Computed values

1. CdMnSe2 (Pm): PBE+U hole effective mass mh* harmonically averaged over directions 0.327 m_0, maximum local spin moment 4.565 μB
2. tetragonal ThTc2Si2 (I4/mmm), +1.6% biaxial strain in the (001) plane: r²SCAN lattice parameter along the a axis 4.354 Å, unit-cell parameter c 9.491 Å, ρ 8.933 g/cm³, mean nearest-neighbor separation 2.587 Å, shortest Si–neighbor distance in the first coordination shell 2.428 Å, longest Si bond length in the first coordination shell 2.594 Å
3. AlB4N4P (Cm): rev-vdW-DF2 calculated minimum direct band gap 1.282 eV
4. rhombohedral Ga3Al2N3As2 (R3m): MACE-MPA-0 (machine-learned potential) V/N 15.4 Å³/atom
5. cubic Ti4C3N (Pm-3m): r²SCAN ΔHf -1.31 eV/atom
6. InGa3As2Sb2 (P3m1): GGA-PBE lattice parameter along the a axis 4.291 Å, unit-cell parameter c 14.24 Å, ρ 5.247 g/cm³, mean nearest-neighbor separation 2.599 Å, shortest Ga–neighbor distance in the first coordination shell 2.511 Å, longest Ga bond length in the first coordination shell 2.704 Å
7. monoclinic KNaH4N2 (Pm), at 4.5 GPa: r²SCAN lattice parameter along the a axis 4.092 Å, lattice constant b 3.412 Å, unit-cell parameter c 5.656 Å, ρ 1.980 g/cm³, mean nearest-neighbor separation 1.399 Å, shortest N–neighbor distance in the first coordination shell 1.021 Å
8. tetragonal Sr2Ir2O5 (P4/mmm): MACE-MPA-0 (machine-learned potential) V/N 13.9 Å³/atom
9. trigonal ordered Hf0.5Ti0.5N (P3m1), -1% uniaxial strain along [1-100]: GGA-PBEsol V/N 10.3 Å³/atom
10. orthorhombic AlB3N2P2 (Pmm2): optB88-vdW calculated band gap Eg 0.60 eV
11. tetragonal Fe3SSe2 (P4/nmm): DFT-LDA (remark: doubtful: it includes the strain energy of another functional's geometry) ΔHf -0.49 eV/atom
12. tetragonal SnSF2 (P4/mmm): AM05 V/N 22.6 Å³/atom